Within ωB97X-D3(BJ), the gas-phase reaction Nb(OH)2F3 + H2O → Nb(OH)3F2 + HF is found to have an interatomic distance R(Nb-O) of the newly created bond in the first product of 1.89 Å, a Mayer bond order of the new Nb-O bond in the first product of 1.04, a Hirshfeld stockholder charge on the first product's niobium atom of 1.06 e, a H–F internuclear separation for the new bond in the second-listed product of 0.93 Å and a Mayer bond index for the H-F bond formed in the second product of 0.97.